PET-OMat-S (machine-learned potential) predicts that h-tungstic oxide (P6/mmm) (shear strain of +3.38% between the [1-100] and [0001] directions) has a strain energy of 3.271 meV atom⁻¹ and a shearing stress (τ) of 1.986 GPa.
PET-OMAD-S+D3(BJ) (machine-learned potential) gives P3Cl14Br (I4/m) (-2% [110] uniaxial strain) a strain energy of 0.236 meV atom⁻¹ and a uniaxial normal stress (compression negative) of -0.149 GPa.
EAM (force field) predicts that Heusler TiCo2Al (+3% axial strain along [001] at fixed cross-section) has a strain energy of 3.400 meV atom⁻¹ and a uniaxial normal stress (compression negative) of 2.422 GPa.
PET-OMat-S (machine-learned potential) predicts that Pt2NiCu9 (Cmmm) (+4.5% biaxial (001) strain at constant perpendicular cell length) has a strain energy of 47.82 meV atom⁻¹ and a mean in-plane stress (negative in compression) of 12.16 GPa.